When a dangling bond on an As atom bonded to one Al, one Ga and one In, near the interface of Al$_{2}$O$_{3}$ with As-terminated In$_{0.5}$Ga$_{0.5}$As(001) (top interface Al$_{2}$O$_{3}$/In$_{0.5}$Ga$_{0.5}$As(001) with As termination, no. 1, 1.1 Å on the In$_{0.5}$Ga$_{0.5}$As side) is calculated with DFT (r2SCAN) (remark: one site in one model; shallow levels aren't counted), the stable charge across the gap of In0.5Ga0.5As is 1 e.